beta-WB (Cmcm), Ti$_\text{W}$, 1 of 14 replaced by DFT-HSE06 → density of states within about 0.4 eV of the Fermi level 0.300 states/eV per atom
trigonal AlCuNiZr (P-3m1), Zr$_\text{Cu}^{×}$, cell size N$_{atoms}$ = 32 by DFT-r2SCAN → density of states within about 0.4 eV of the Fermi level 0.543 states/eV per atom
orthorhombic InCu$_{2}$ (Cmcm), V$_\text{Cu}^{×}$, cell size N$_{atoms}$ = 36 by DFT-r2SCAN → density of states within about 0.4 eV of the Fermi level 0.271 states/eV per atom
hexagonal Cu$_{4}$ScLa (P6/mmm) by vdW-DF-cx → density of states within about 0.4 eV of the Fermi level 0.698 states/eV per atom
monoclinic Al$_{5}$Zn$_{2}$Ta (C2/m) by DFT-HSE06 → density of states within about 0.4 eV of the Fermi level 0.306 states/eV per atom
CuTi2Bi3 (P-4m2), neutral Cu-on-Bi antisite (8-fold site), 24-atom cell by r²SCAN+rVV10 → density of states within about 0.4 eV of the Fermi level 0.775 states/eV per atom
tetragonal Ni$_{5}$Pt$_{2}$Fe$_{3}$ (P4/mmm), Co$_\text{Ni}$ (site 2 of 3), 10% Co substitution by DFT-PBEsol → density of states within about 0.4 eV of the Fermi level 1.152 states/eV per atom, spin polarisation near the Fermi level -40.48 %, net spin moment of the cell 24.33 μB, largest spin moment on one atom 2.741 μB
Mg4AuCu (I422) by DFT-PBEsol → density of states within about 0.4 eV of the Fermi level 0.355 states/eV per atom
rhombohedral Nb$_{2}$ZrN$_{3}$ (R32), V$_\text{Nb}^{×}$ (site 2 of 2), cell size N$_{atoms}$ = 48 by DFT-HSE06 → density of states within about 0.4 eV of the Fermi level 0.248 states/eV per atom
rhombohedral Pd$_{3}$Te$_{8}$ (R-3), Pd$_\text{Te}^{×}$ (4-fold site), cell size N$_{atoms}$ = 33 by rev-vdW-DF2 → density of states within about 0.4 eV of the Fermi level 0.549 states/eV per atom
orthorhombic ReMoW$_{2}$S$_{8}$ (Imm2), V$_\text{S}^{×}$ (site 1 of 4), cell size N$_{atoms}$ = 24 by rVV10 → density of states within about 0.4 eV of the Fermi level 0.209 states/eV per atom
orthorhombic RhTaSi (Pnma), vanadium on the Ta site, 1 of 8 replaced by DFT-PBEsol (remark: doubtful: the average over energy may be far from the value at the Fermi level itself, and can even change the other way) → density of states within about 0.4 eV of the Fermi level 0.399 states/eV per atom
rhombohedral BiSnCa$_{2}$O$_{6}$ (R3) by DFT-PBEsol → density of states within about 0.4 eV of the Fermi level 0.221 states/eV per atom
tetragonal ordered Na$_{0.5}$Li$_{0.5}$FeP (P4mm) by DFT-r2SCAN → density of states within about 0.4 eV of the Fermi level 0.528 states/eV per atom
tetragonal BiCuPd$_{6}$ (P4/mmm) by DFT-HSE06 → density of states within about 0.4 eV of the Fermi level 0.592 states/eV per atom
orthorhombic ZnRu$_{2}$YLa (Imm2), V$_\text{Y}^{×}$, cell size N$_{atoms}$ = 30 by HISS → density of states within about 0.4 eV of the Fermi level 0.427 states/eV per atom
orthorhombic Zr$_{3}$MgN (Cmcm), N$_\text{i}^{×}$, cell size N$_{atoms}$ = 30 by rev-vdW-DF2 → density of states within about 0.4 eV of the Fermi level 0.639 states/eV per atom
monoclinic Si$_{2}$C (Cm) by DFT (LDA) → density of states within about 0.4 eV of the Fermi level 0.114 states/eV per atom
tetragonal Pd$_{2}$PtBa$_{4}$ (I-42d), Pd$_\text{Pt}^{×}$, cell size N$_{atoms}$ = 28 by HSEsol → density of states within about 0.4 eV of the Fermi level 0.462 states/eV per atom
orthorhombic SnGe$_{5}$ (C222$_{1}$), N$_\text{Ge}$ (site 2 of 4), 1 of 20 replaced by DFT (LDA) → density of states within about 0.4 eV of the Fermi level 0.124 states/eV per atom
cubic Mg$_{2}$Ca$_{6}$N (Fm-3m), V$_\text{Ca}^{×}$, cell size N$_{atoms}$ = 36 by rev-vdW-DF2 → density of states within about 0.4 eV of the Fermi level 0.842 states/eV per atom
orthorhombic Au$_{3}$Nb$_{13}$ (Pmmm), V$_\text{Nb}^{×}$ (site 4 of 6), cell size N$_{atoms}$ = 32 by DFT-r2SCAN → density of states within about 0.4 eV of the Fermi level 0.998 states/eV per atom
rhombohedral Ni$_{4}$BaO$_{8}$ (R-3m), Bi$_\text{Ni}$ (site 1 of 2), 25% Bi substitution by rMS-RPBEl → density of states within about 0.4 eV of the Fermi level 0.065 states/eV per atom, spin polarisation near the Fermi level 98.48 %, net spin moment of the cell 3 μB, largest spin moment on one atom 0.820 μB
Sr2Zn3InAl4 (P-4m2), neutral In-on-Al antisite (site 2 of 3), 30-atom cell by DFT-HSE06 → density of states within about 0.4 eV of the Fermi level 0.277 states/eV per atom